Calculations on the S_N-V_Al complex in wurtzite AlN (charge +1, spin 3/2, about Cs symmetry, nucleus: Al with 4 N at 1.88 to 1.90 Å, 1.9 Å from the atom with the most spin, mean of 2 alike) with DD-PBE0 on HSE06 geometries (remark: the ground state is unsure; the isotropic part lacks core polarization) yield an isotropic ²⁷Al hyperfine coupling a of -8.33 MHz and an axial ²⁷Al hyperfine coupling b (A∥ = a + 2b) of 0.39 MHz.